Simulation summary

Q: What does DFT-r2SCAN give for tetragonal Sr₃Co₂N₄ (I4/mmm)?
A: The theoretical density is 4.62 g/cm^3, the signed distance to the hull of all other phases (positive above) is 72 meV/atom and the cohesive energy E_c is 4.31 eV atom⁻¹.

Q: What does DFT-PBE give for tetragonal SrIrSi₃ (I4mm)?
A: The theoretical density is 6.55 g/cm^3, the signed distance to the hull of all other phases (positive above) is -49 meV/atom, the cohesive energy E_c is 5.13 eV atom⁻¹ and the DOS at the Fermi level is 0.36 per eV per atom.

Q: What does r2SCAN+U give for double perovskite Ca₂CoReO₆?
A: The theoretical density is 6.06 g/cm^3 and the signed distance to the hull of all other phases (positive above) is -25 meV/atom.

Q: What does r2SCAN+rVV10 give for rhombohedral Li₃ZnInGe₂ (R3m)?
A: The theoretical density is 4.86 g/cm^3, the signed distance to the hull of all other phases (positive above) is 11 meV/atom and the cohesive energy E_c is 2.81 eV atom⁻¹.

Q: What does DFT-r2SCAN give for rhombohedral RhIr₃S₆ (R3)?
A: The theoretical density is 8.84 g/cm^3, the signed distance to the hull of all other phases (positive above) is -4 meV/atom and the cohesive energy E_c is 4.99 eV atom⁻¹.

Task: estimate the DFT-r2SCAN result for TaRu2 (Immm).
Answer: theoretical density 14.10 g/cm^3, cohesive energy E_c 6.90 eV atom⁻¹ and DOS at the Fermi level 1.28 per eV per atom

Q: What does DFT-PBE give for ScMg2Ir2Ga3 (P-6m2)?
A: The theoretical density is 8.11 g/cm^3, the signed distance to the hull of all other phases (positive above) is 9 meV/atom, the cohesive energy E_c is 4.24 eV atom⁻¹ and the DOS at the Fermi level is 0.42 per eV per atom.

Task: estimate the DFT-PBEsol result for tetragonal CsCo₂Se₂ (I4/mmm).
Answer: theoretical density 6.50 g/cm^3 and DOS at the Fermi level 0.82 per eV per atom

Q: What does DFT-r2SCAN give for monoclinic Mg₂Mn₃Si₅N₁₀ (Cm)?
A: The theoretical density is 3.84 g/cm^3, the signed distance to the hull of all other phases (positive above) is 56 meV/atom and the cohesive energy E_c is 5.33 eV atom⁻¹.

Task: estimate the DFT-r2SCAN result for hexagonal Th₃NiIr₂Ga₃ (P6̄2m).
Answer: theoretical density 12.34 g/cm^3, signed distance to the hull of all other phases (positive above) -9 meV/atom, cohesive energy E_c 5.91 eV atom⁻¹ and DOS at the Fermi level 0.62 per eV per atom

Task: estimate the DFT-r2SCAN result for hexagonal ScNiAs (P6̄2m).
Answer: theoretical density 6.51 g/cm^3, signed distance to the hull of all other phases (positive above) 39 meV/atom, cohesive energy E_c 4.90 eV atom⁻¹ and DOS at the Fermi level 0.27 per eV per atom

Task: estimate the DFT-PBE result for rhombohedral Ce₂Co₃Si (R3̄m).
Answer: theoretical density 8.75 g/cm^3, cohesive energy E_c 5.20 eV atom⁻¹ and DOS at the Fermi level 1.09 per eV per atom

Task: estimate the r2SCAN+rVV10 result for HgCN2 (P21/c).
Answer: theoretical density 6.65 g/cm^3, signed distance to the hull of all other phases (positive above) 439 meV/atom and cohesive energy E_c 4.10 eV atom⁻¹

Q: What does r2SCAN+U give for cubic MnPuF₆ (Fm3̄m)?
A: The theoretical density is 4.51 g/cm^3.

Task: estimate the DFT-r2SCAN result for monoclinic Ni₄TeO₈ (C2/m).
Answer: theoretical density 5.78 g/cm^3, signed distance to the hull of all other phases (positive above) 98 meV/atom and cohesive energy E_c 4.38 eV atom⁻¹

Task: estimate the DFT-r2SCAN result for triclinic Na₂BiAuO₄ (P1̄).
Answer: theoretical density 6.90 g/cm^3, signed distance to the hull of all other phases (positive above) 40 meV/atom and cohesive energy E_c 3.57 eV atom⁻¹

Q: What does r2SCAN+U give for rhombohedral NiAl₂GeO₆ (R3)?
A: The theoretical density is 5.19 g/cm^3 and the signed distance to the hull of all other phases (positive above) is 41 meV/atom.

Task: estimate the DFT-r2SCAN result for Mg2MnPCl3 (P3m1).
Answer: theoretical density 2.63 g/cm^3, signed distance to the hull of all other phases (positive above) 36 meV/atom and cohesive energy E_c 3.58 eV atom⁻¹

Q: What does DFT-PBE give for rhombohedral cadmium titanate?
A: The theoretical density is 5.68 g/cm^3, the signed distance to the hull of all other phases (positive above) is -32 meV/atom and the cohesive energy E_c is 5.35 eV atom⁻¹.
In the lab, it shows a density of 5.8 g/cm³ (ilmenite).

Q: What does r2SCAN+U give for hexagonal FeB₃O₆ (P6₃/m)?
A: The theoretical density is 2.67 g/cm^3 and the signed distance to the hull of all other phases (positive above) is 60 meV/atom.

Q: What does DFT-r2SCAN give for rhombohedral AlGeS (R3̄m)?
A: The theoretical density is 3.20 g/cm^3, the signed distance to the hull of all other phases (positive above) is 61 meV/atom and the cohesive energy E_c is 4.14 eV atom⁻¹.

Task: estimate the DFT-PBE result for alpha-RbAlF4 (P4/mbm).
Answer: theoretical density 3.57 g/cm^3, signed distance to the hull of all other phases (positive above) -11 meV/atom and cohesive energy E_c 4.81 eV atom⁻¹

Task: estimate the r2SCAN+rVV10 result for BiMgO2Cl (P4mm).
Answer: theoretical density 5.63 g/cm^3 and cohesive energy E_c 4.31 eV atom⁻¹

Task: estimate the r2SCAN+rVV10 result for trigonal thorium ditelluride (P3̄m1) (no spin).
Answer: theoretical density 6.74 g/cm^3 and cohesive energy E_c 5.13 eV atom⁻¹

Q: What does DFT-PBE give for MgNi2Cl6 (Fdd2)?
A: The theoretical density is 3.04 g/cm^3 and the cohesive energy E_c is 3.18 eV atom⁻¹.

Task: estimate the DFT-PBE result for D019 Fe₃Ge.
Answer: theoretical density 8.28 g/cm^3, signed distance to the hull of all other phases (positive above) 8 meV/atom, cohesive energy E_c 4.71 eV atom⁻¹ and DOS at the Fermi level 0.54 per eV per atom

Q: What does DFT-r2SCAN give for orthorhombic AuTaS₃ (Cmcm)?
A: The theoretical density is 8.47 g/cm^3, the signed distance to the hull of all other phases (positive above) is 42 meV/atom and the cohesive energy E_c is 4.78 eV atom⁻¹.

Q: What does r2SCAN+rVV10 give for monoclinic TaSiCl₈ (C2/m)?
A: The theoretical density is 3.03 g/cm^3, the signed distance to the hull of all other phases (positive above) is 14 meV/atom and the cohesive energy E_c is 3.92 eV atom⁻¹.

Task: estimate the DFT-r2SCAN result for cubic LiY₂Pt (Fm3̄m).
Answer: theoretical density 7.25 g/cm^3, signed distance to the hull of all other phases (positive above) 46 meV/atom, cohesive energy E_c 4.58 eV atom⁻¹ and DOS at the Fermi level 0.79 per eV per atom

Q: What does DFT-r2SCAN give for rhombohedral Rb₂KYF₆ (R3)?
A: The theoretical density is 3.26 g/cm^3, the signed distance to the hull of all other phases (positive above) is 28 meV/atom and the cohesive energy E_c is 4.71 eV atom⁻¹.

Task: estimate the DFT-PBE result for monoclinic Be₄Ti₃O₈ (C2/m).
Answer: theoretical density 3.78 g/cm^3, signed distance to the hull of all other phases (positive above) 91 meV/atom, cohesive energy E_c 6.38 eV atom⁻¹ and DOS at the Fermi level 0.21 per eV per atom

Task: estimate the r2SCAN+rVV10 result for tetragonal VNi₃P (P4/nmm).
Answer: theoretical density 7.77 g/cm^3, signed distance to the hull of all other phases (positive above) 67 meV/atom, cohesive energy E_c 5.09 eV atom⁻¹ and DOS at the Fermi level 0.79 per eV per atom